First-principles data

PBEsol ΔSCF on r²SCAN+rVV10 geometries run on bare β-Ga2O3(010), surface Ga atom (bonded to 3 O, and to N of the adsorbate; 0.2 Å below the adsorbate-free surface's top heavy atom) beside reacted trisilylamine (split into H8NSi3 (on Ga and O) and H (on Ga)), coverage 0.73 per nm² (remark: its lab check passed, but had no case like this; the surface is metastable, as it has a lower form; other products may be lower) finished: ΔBE(Ga 2p3/2) vs. the substrate peak = 0.10 eV